1. monoclinic hafnia in P2₁/c, No. 14, complex formed by niobium at the hafnium position and fluorine at the oxygen position (Nb_Hf–F_O): HSE charge-state transition level (+/2+) referenced to the VBM 3.39 eV, charge-state transition level (+/2+) under the CBM 2.30 eV, charge-state transition level (0/+) referenced to the VBM 4.09 eV, charge-state transition level (0/+) under the CBM 1.60 eV
2. monoclinic HgCd₂S₃ in Cc, No. 9, cadmium monovacancy (V_Cd), 4a position with (x, y, z) = (0.5, 0.08, 0.5): HSE (remark: further charges may be stable) charge-state transition level (2+/4+) referenced to the VBM 0.23 eV, charge-state transition level (2+/4+) under the CBM 1.29 eV, charge-state transition level (0/2+) referenced to the VBM 0.68 eV, charge-state transition level (0/2+) under the CBM 0.84 eV, charge-state transition level (2-/0) referenced to the VBM 1.00 eV, charge-state transition level (2-/0) under the CBM 0.53 eV
3. hexagonal Ca₅Ni₁₅B₄ in P6₃/mmc, No. 194, (0001)-oriented surface, outermost layer half a layer of Ni, subsurface Ca, 3 Ni, 2 B, Ca, 3 Ni, CaNi₂, 3 Ni, Ca, 2 B, 3 Ni, Ca, Ni, Ca, 3 Ni and 2 B: r²SCAN tensile surface stress τ averaged over in-plane directions 2.2 N/m
4. low quartz (silicon dioxide), complex formed by sodium at an interstitial site and gallium at the silicon position (Naᵢ–Ga_Si): PBE0 complex binding energy (Ga_Si⁰ + Naᵢ⁺ → (Ga_Si–Naᵢ)⁺, positive if bound) 0.37 eV, complex binding energy (Ga_Si⁻ + Naᵢ⁺ → (Ga_Si–Naᵢ)⁰, positive if bound) 1.24 eV
5. monoclinic Mg₃PdO₂(BO₃)₂ in C2/m, No. 12, (111)-oriented surface, outermost layer O, subsurface half a layer of Mg₂B₂, 2 O, O and MgPd, from the bulk band edges: r²SCAN ionization potential 7.0 eV
6. orthorhombic LiMg₂InSe₄ in Pmn2₁, No. 31, nitrogen at the selenium position (N_Se), 2a position with (x, y, z) = (0, 0.83, 0.12): r2SCAN+rVV10 with HSE06 band edges luminescence band width at 300 K for capture of an electron by the defect with charge 0 0.43 eV
7. β-gallium(III) oxide, complex formed by hafnium at the gallium position and calcium at the gallium position (Hf_Ga–Ca_Ga): HSE (remark: shallow levels aren't counted) highest stable charge state 1 e, lowest stable net charge 0 e
8. orthorhombic CaTiO₃ (calcium titanium oxide) in Cmcm, No. 63, (110)-oriented surface, outermost layer 2 O, subsurface O and, on the other side, outermost layer 2 O, subsurface O and Ca: r²SCAN averaged surface energy E_surf 1.12 J/m², average isotropic surface stress (positive = tensile) 1.3 N/m